DFT results

Q: What does PBEsol give for IrPdZnGa [F-43m]?
A: The lowest optical phonon at the zone centre (negative if imaginary) is 134.2 cm⁻¹.